Task: estimate the r2SCAN result for the neutral V_{Ge} defect (site 1 of 9) in Ge9Si7 in R3m (supercell size: 48 atoms).
Answer: average outward breathing displacement of the defect's nearest neighbours -0.610 Å and largest host-atom relaxation distance 2.306 Å

Q: What does PBEsol give for the neutral V_{Rb} defect in RbBi2 in Fd-3m (supercell size: 24 atoms)?
A: The average outward breathing displacement of the defect's nearest neighbours is -0.023 Å and the largest host-atom relaxation distance is 0.154 Å.

Task: estimate the r2SCAN result for the neutral V_{Pd} defect (12-fold site) in MgPd7Sb2As2 in C2/m (supercell size: 48 atoms).
Answer: average outward breathing displacement of the defect's nearest neighbours -0.019 Å and largest host-atom relaxation distance 0.025 Å

Q: What does r2SCAN give for a neutral Al vacancy in In3Al2AsSb4 in C2 (30-atom cell)?
A: The average outward breathing displacement of the defect's nearest neighbours is -0.276 Å and the largest host-atom relaxation distance is 0.380 Å.